PET-OMat-S (machine-learned potential) predicts that a (010)-oriented surface of Al3As2Sb in Imm2 (12.4 Å film) has a surface energy of 0.71 J/m².
LAK gives the (010) surface of Ag2PdO2 in Immm (11.4 Å film) (remark: doubtful: it includes the strain energy of another functional's geometry) a surface energy of 0.77 J/m².